DFT results

- gamma-Mg₂GeO₄, at 7.5 GPa: HSE06 electron effective mass 0.36 m_0
- Co3 Ga1 (space group Pm3̄m), +2% biaxial strain in the (001) plane: OFR2 average volume per atom 11.1 Å3/atom
- Cr2 Ir1 Rh1 Zr4 (space group P4/mmm), on the lattice of Nb4Cr2IrRh: r²SCAN mean density of states in a window of roughly ±0.2 eV centred on EF 0.505 states/eV per atom, spin polarisation of the electronic states near the Fermi level -58.06 %, maximum spin magnetic moment on a single atom 1.621 μB
- RuAgPtNiAl4 (space group Pmmm): HSE12s average volume per atom 13.6 Å3/atom
- Se1 Sn3 Te2 (space group P3̄m1): PET-OMAD-S (machine-learned potential) average volume per atom 29.3 Å3/atom
- Fe3 Ni2 Pd3 Pt2 (space group Pm): GGA-PBEsol average volume per atom 13.1 Å3/atom
- Ge1 S4 Sn1, sheet: GGA-PBEsol EA 5.54 eV
- Nb2TaVGe2 (space group Immm), on the lattice of Zr2TaVGe2: optB88-vdW mean density of states in a window of roughly ±0.2 eV centred on EF 0.708 states/eV per atom
- Rh21B6Sn2 (space group Fm-3m): MACE-MPA-0 (machine-learned potential) average volume per atom 12.8 Å3/atom
- Ge1 S4 Sc2 (space group C2/m): r²SCAN average volume per atom 21.6 Å3/atom
- L10 AuCu (space group P4/mmm): GW (G0W0@PBE) calculated bandgap 0.00 eV
- PbSnO3 (space group I4/mcm): HSE06 crystal density 9.239 g/cm^3, average nearest-neighbor distance 2.171 angstrom, lattice constant a 5.707 angstrom, c-axis lattice parameter 8.255 angstrom, mean bond length between the Pb site and its 8 nearest neighbours 2.742 angstrom [lab value: PbSnO3 (phase not stated): density 8.1 g/cm³]